formula & space group & case & experiment & theory & result \\
\hline
GaAl7P8 & Pm & -2% uniaxial strain along [010] & - & r²SCAN & lowest optical-branch frequency at the BZ center (negative for an imaginary mode) 98.29 cm-1; ⟨ε$_{∞}$⟩ 7.618; static refractive index n(0) averaged over directions 2.760 \\
CaI$_{2}$ (calcium diiodide) & No. 58 & +1.6% [010] uniaxial strain, lateral dimensions fixed & unstrained CaI2 (P-3m1): refractive index 1.8 (at 410 nm) & r²SCAN & lowest optical-branch frequency at the BZ center (negative for an imaginary mode) 29.26 cm-1; ⟨ε$_{∞}$⟩ 3.516; static refractive index n(0) averaged over directions 1.875 \\
In$_{5}$PAs$_{3}$Sb & No. 8 & - & - & PET-MAD-S 1.6 (machine-learned potential) & lowest optical-branch frequency at the BZ center (negative for an imaginary mode) 43.85 cm-1 \\
Cu$_{2}$Mn$_{2}$AsPb & No. 99 & - & - & SevenNet-l3i5 (machine-learned potential) & lowest optical-branch frequency at the BZ center (negative for an imaginary mode) 67.26 cm-1 \\
ScNbSi2 & Pmn21 & -1.2% biaxial strain in the (010) plane & - & PBEsol & lowest optical-branch frequency at the BZ center (negative for an imaginary mode) 158.6 cm-1 \\
NaAuTe & P4/nmm & - & - & PBE+SOC & lowest optical-branch frequency at the BZ center (negative for an imaginary mode) -35.49 cm-1 \\
SrCaHf$_{2}$O$_{6}$ & No. 225 & - & - & PBEsol & lowest optical-branch frequency at the BZ center (negative for an imaginary mode) -211.6 cm-1 \\
CuAu-I GaAlAs$_{2}$ & - & - & - & GFN1-xTB (tight binding) & lowest optical-branch frequency at the BZ center (negative for an imaginary mode) 56.58 cm-1 \\